Calculated properties

clean Mo(110) surface, H2O adsorbed on a full inhibitor layer of butylphosphonic acid (bound by BuPO3H2 → PC4H10O3* + ½ H2; 5.9 per nm²), cell footprint 1.54 nm² | rev-vdW-DF2//r²SCAN+rVV10 (remark: r2SCAN+rVV10 missed its lab check on layers' densities and losses; includes a rearrangement of the surface) | molecular adsorption energy (negative if bound): -0.10 eV
vapor-phase elimination of atomic O from VOCl3 to give VCl3 | B2GP-PLYP-D3(BJ)//ωB97X-D3(BJ) (remark: not checked against measurements) | bond dissociation energy at 0 K: 6.52 eV
monoclinic HfO2, (Si_Hf + C_O) complex, charge +1, spin 1/2, on the O site with 4 Hf at a mean 2.20 Å, about C1 symmetry, nucleus: O with 1 C at 1.44 Å and 3 Hf at 2.12 to 2.37 Å, 1.44 Å from the atom with the most spin | hybrid DFT (HSE06) (remark: this charge is never the stable one) | net p spin on the atom (in its PAW sphere): 0.077 electrons
H/Si(111), coverage 10.4 H nm⁻², adsorbed on the clean 2×2 adatom/rest-atom reconstruction, simulation cell with a 1.53 nm² cross-section parallel to the surface | HSE06//r²SCAN+rVV10 (remark: a rebuilt layer, which a real surface needn't reach; r2SCAN+rVV10 missed its lab check on level shifts) | highest occupied level of the slab (relative to vacuum): -5.15 eV | lowest unoccupied level of the slab (relative to vacuum): -3.46 eV
gaseous (di-sec-butylamino)silane (SiH3(NsBu2)), C atom (bonded to 3 H and C; C-C 1.53 Å; one of 2 alike), isolated molecule | r²SCAN on r²SCAN+rVV10 geometries | Bader charge of C (ground state): 0.01 e | Bader charge of C (with the core hole, counting its charge): -1.09 e | range of the initial-state C 1s shifts over the like atoms (highest less lowest): 0.11 eV
MoSi2 (space group I4/mmm), C11b, uniaxial tension along [100] superimposed on a constant 4 GPa hydrostatic pressure, remaining stresses relaxed, stress and strain zeroed at the hydrostatic state | DFT (r2SCAN) (remark: not checked against measurements; approximate; only a few wavevectors were tested) | true stress at the first instability (by a soft phonon): 40.9 GPa | engineering tensile strain at the first instability: 14.7 %
amorphous In-Ga-Zn-O (In:Ga:Zn = 2:1:1), O atom (bonded to 3 In and 1 Ga; 3.28 Å from the defect) at an O vacancy (charge 0; the missing O was bonded to 1 In, 1 Ga and 1 Zn; nearest metals Zn at 1.5 Å, Ga at 1.7 Å, In at 2.1 Å, Ga at 2.9 Å and Zn at 3.5 Å) | DFT (r2SCAN) (remark: not checked against measurements; a learned potential made the glass; with the core hole its sign may differ) | initial-state O 1s binding-energy shift (relative to its element's mean in the defect-free film): 0.22 eV | initial-state O 1s binding-energy shift (relative to the same atom without the defect): -0.01 eV
bare GaAs(110), Si atom (in ClH2Si; bonded to 2 H and Cl, and to As of the surface) of reacted SiH2Cl2 (split into ClH2Si (on As) and Cl (on Ga)), coverage 0.74 per nm² | HSE06 ΔSCF on r²SCAN+rVV10 geometries (remark: not checked against measurements; other products may be lower) | core-level Si 2p3/2 binding-energy shift (relative to Si bonded to 2 H and 2 Cl in gaseous SiH2Cl2): -2.44 eV
AlN (space group P6_3mc), N recoil, WZ, PKA coordinated by 4 Al, 192 atoms, 0 K, [0.11 0.08 -0.19 -1] recoil, 10° to a PKA→bonded neighbor vector, impact parameter b = 0.3 Å for Al 1.9 Å downrange | r²SCAN molecular dynamics | farthest excursion of the struck atom (after a recoil of 11.9 eV): 0.98 Å | farthest excursion of the struck atom (after a recoil of 14.3 eV): 1.03 Å | farthest excursion of the struck atom (after a recoil of 17.2 eV): 1.07 Å | farthest excursion of the struck atom (after a recoil of 20.6 eV): 1.13 Å | farthest excursion of the struck atom (after a recoil of 24.8 eV): 1.18 Å | farthest excursion of the struck atom (after a recoil of 29.7 eV): 1.13 Å
isolated Ir adatom on two pseudomorphic Cu layers grown on Ir(111) | transition-state theory on PBEsol (remark: not checked against measurements; the adatom is metastable, as it's lower once it enters or rearranges the surface; it's partly embedded in the top layer; the added element's arrangement is assumed; the prefactor is assumed, and may be tenfold off) | rate per path of hopping in the easiest direction (25 °C): 20000 s⁻¹ | rate per path of hopping in the easiest direction (100 °C): 1.3e+06 s⁻¹ | rate per path of hopping in the easiest direction (250 °C): 1.6e+08 s⁻¹ | rate per path of hopping in the easiest direction (400 °C): 2.4e+09 s⁻¹
amorphous In-Ga-Zn-O (In:Ga:Zn = 2:2:1), Ga atom (bonded to 5 O at 1.88 to 2.22 Å), defect-free quenched configuration #3 | HSE06 on r²SCAN geometries (remark: such values missed their lab check; a learned potential made the glass) | quadrupole coupling C_Q of ⁷¹Ga: -28.3 MHz
ion-pair production in the gas phase (e + HfCl2I → HfCl2⁺ + I⁻ + e) | r²SCAN-D4//ωB97X-D3(BJ) (remark: not checked against measurements) | thermochemical threshold energy at 0 K: 8.22 eV